DFT results

## triclinic Ga6Al2N5As3 (P1, #1), V_{Al}^{0} (next to 2 N), 32-atom cell
DFT-LDA results
near-Fermi-level density of states (DOS, window half-width ≈ 0.4 eV): 0.104 states/eV per atom

## trigonal KFeMo2O8(10-10) (P-3m1, #164), 9.8 Å film
vdW-DF2 results
highest spin magnetic moment among all atomic sites: 1.308 μB

## tetragonal Ba2Ag2CoO2Se2(100) (I4/mmm, #139), 6.0 Å film
r2SCAN meta-GGA results
near-Fermi-level density of states (DOS, window half-width ≈ 0.2 eV): 0.186 states/eV per atom
spin polarization ratio near the Fermi energy: -58.28 %
highest spin magnetic moment among all atomic sites: 2.536 μB

## monoclinic Ti2Ru5Al3(110) (P2/m, #10), 11.1 Å film
DFT (PBEsol) results
workfunction: 3.90 eV

## monoclinic ordered Hf1.5Zr0.5N (C2/m, #12), V_{Zr}^{0}, 36-atom cell, from the pure elements
PET-MAD-S 1.6 (machine-learned potential) results
formation enthalpy: 3.22 eV

## cubic TaCo7 (Fm-3m, #225), V_{Co}^{0} (next to 12 Co), 32-atom cell, Ta-rich
r²SCAN+rVV10 results
formation enthalpy: 2.02 eV

## orthorhombic-I HfO2(010) (Pbca, #61), 5.0 Å film
N12 results
ionization energy: 7.11 eV

## hexagonal Ca2PtAl3 (P63/mmc, #194), V_{Ca}^{0}, 36-atom cell, from the pure elements
r²SCAN+SOC results
remark: doubtful: it includes the strain energy of another functional's geometry
formation enthalpy: 2.02 eV

## rhombohedral ordered TiW0.5Mo0.5C2(11-20) (R3m, #160), 6.1 Å film
HSE06 hybrid DFT results
near-Fermi-level density of states (DOS, window half-width ≈ 0.2 eV): 0.198 states/eV per atom

## trigonal NbCoTe2 (P3m1, #156), V_{Nb}^{0}, 36-atom cell
vdW-DF2 results
remark: doubtful: the moment doesn't fit the electron count, so bands are partly filled on this k-mesh
total spin moment ms of the cell: 2.113 μB
highest spin magnetic moment among all atomic sites: 0.717 μB

## tetragonal V3Mn2Co(110) (P4/mmm, #123), 8.1 Å film
optPBE-vdW results
workfunction: 4.83 eV

## orthorhombic Y2BiSbO8(010) (Cmmm, #65), 3.6 Å film
r²SCAN+rVV10 results
E_surf: 1.15 J/m2

## tetragonal LaSc5Al4 (P4/mmm, #123)
DFT (PBEsol) results
mean atomic volume: 20.7 Å^3/atom

## tetragonal TaNbSn (I4mm, #107), Nb_{Ta}^{0}, 27-atom cell
DFT (PBEsol) results
near-Fermi-level density of states (DOS, window half-width ≈ 0.4 eV): 0.533 states/eV per atom

## rhombohedral Zn7S2Te5 (R3m, #160)
HISS results
B0: 57 GPa

## rhombohedral BaTiO3 (R3m), Ru substituting for Ti, 1 in 9
r2SCAN meta-GGA results
lattice constant a: 5.667 Å
unit-cell parameter c: 6.967 Å
average bond length at the dopant site (6 nearest neighbors): 2.018 Å
change in cell volume per atom: -0.830 %